Calculations on EtCOOH adsorbed on bare Mo(110) (non-dissociative adsorption, θ = 0.89 nm⁻²) with vdW-DF2 yield a shortest C-Mo bond length between adsorbate and surface of 2.27 Å.

With rev-vdW-DF2, we obtain for CH3NCH adsorbed on the Mo/N-terminated (001) surface of β-Mo2N a minimum adsorbate–surface C–Mo distance of 2.15 Å, a minimum adsorbate–surface N–Mo distance of 2.17 Å, a maximum C–H bond distance in the adsorbate of 1.11 Å and a maximum C–N bond distance in the adsorbate of 1.47 Å.